tetragonal Al3NAs2 in I-4m2, #119, [110] axis strained uniaxially by +0.75%
functional: AM05
computed Eg^dir: 0.283 eV

tetragonal Al3Co4Mo in P4/mmm, #123
functional: r2SCAN
average volume per atom: 12.0 Å³ per atom

Ba2MgS2Cl2 in I4/mmm
functional: r2SCAN
remark: doubtful
CBM effective mass: 0.96 m_e

orthorhombic Be4CdS2Se3 in Imm2, #44, [010] axis strained uniaxially by -3%
functional: PBEsol
strain energy Es: 6.208 meV/atom
σ_uniaxial (tensile > 0): -3.851 GPa

trigonal Gd3Te2Se in P-3m1, #164
functional: r2SCAN
remark: not the ground state
total magnetic moment per atom: 3.59 μ_B/atom

CdZn3Se3Te in R3m
functional: r2SCAN
direction-averaged hole mass mh (harmonic mean): 0.278 m_e

monoclinic Ca4Sr2TeSe5 in C2, #5
functional: DD-RSH-CAM+SOC
computed energy gap: 3.19 eV

PtAu3 in C2/m, -1.2% biaxial strain in the (001) plane
functional: SG4
mean density of states in a window of roughly ±0.2 eV centred on EF: 0.397 states/eV per atom
⟨vF⟩: 7.825 10⁵ m/s
strain energy Es: 1.916 meV/atom
average in-plane normal stress (+ tensile, − compressive): -1.522 GPa

TaNb2Bi3 in I41md
functional: PBEsol
elastic modulus C44: 52.97 GPa
Hill-averaged Poisson ratio: 0.318
polycrystalline longitudinal sound velocity: 3.945 km/s
aggregate shear-wave velocity VS: 2.038 km/s
Debye temperature ΘD from the average sound velocity: 241.1 K

cubic BeTe in F-43m, #216, shear strain of +4.5% between the [110] and [001] directions
functional: r2SCAN
strain energy Es: 7.483 meV/atom
τ: 2.354 GPa

tetragonal ordered CeMnSi0.25Ge0.75 in I4mm, #107, under 5 GPa
functional: r2SCAN
remark: without LO-TO splitting
highest-frequency Γ mode without LO–TO splitting: 368 cm-1

tetragonal NiCs2F5 in P4/mmm, #123, [001] axis strained uniaxially by -2.4%
functional: PBEsol
average volume per atom: 20.2 Å³ per atom

NiAgIn4 in P4/mmm, at 1.5 GPa
functional: r2SCAN
mean density of states in a window of roughly ±0.2 eV centred on EF: 0.351 states/eV per atom

orthorhombic In2Al3NAs4 in Imm2, #44
functional: AM05
mean density of states in a window of roughly ±0.4 eV centred on EF: 0.054 states/eV per atom

tetragonal WS3 in P4/nmm, #129
functional: r2SCAN
formation energy per atom: -0.17 eV/atom

Ti5VNiPd in Pmm2, +1.5% biaxial strain in the (100) plane
functional: r2SCAN
remark: without LO-TO splitting
highest-frequency Γ mode without LO–TO splitting: 315 cm-1

Cu3Au-type SnNi3, +3% (001) biaxial strain, out-of-plane dimension fixed
functional: HSE12
remark: without LO-TO splitting
highest-frequency Γ mode without LO–TO splitting: 228 cm-1

monoclinic BeCd2MgS4 in Pm, #6
functional: PBEsol
remark: without LO-TO splitting
highest-frequency Γ mode without LO–TO splitting: 528 cm-1

tetragonal ordered AuIn0.5Ga0.5Te2 in I-42m, #121
functional: MACE-MPA-0 (machine-learned potential)
bulk modulus K: 43 GPa

orthorhombic PtMo2B2 in Immm, #71
functional: MACE-MPA-0 (machine-learned potential)
average volume per atom: 11.4 Å³ per atom

tetragonal Ni8CrV in P4/m, #83, +2.4% (001) biaxial strain, out-of-plane dimension fixed
functional: r2SCAN
remark: without LO-TO splitting
highest-frequency Γ mode without LO–TO splitting: 253 cm-1

rhombohedral ordered Hf0.5Ti0.5Ge in R-3m, #166
functional: optB88-vdW
mean density of states in a window of roughly ±0.2 eV centred on EF: 0.293 states/eV per atom
⟨vF⟩: 3.859 10⁵ m/s

Cs3Ag3Sb2 in R-3m
functional: MVS
CBM effective mass: 0.43 m_e

monoclinic Hg2CdMg3Se6 in C2/m, #12, at the lattice parameters of Mg3CdHg2S6
functional: HLE17
computed energy gap: 1.70 eV